| crystal | symmetry | method | remark | alloy formation enthalpy from the P4/mmm parent compounds Sc2TiZnN and In2TiZnN [meV per atom] |
|---|---|---|---|---|
| ScIn3Ti2Zn2N2 | Fmmm | PET-OMat-S (machine-learned potential) | doubtful: the cell and its end members may not have kept one structure | -9.804 |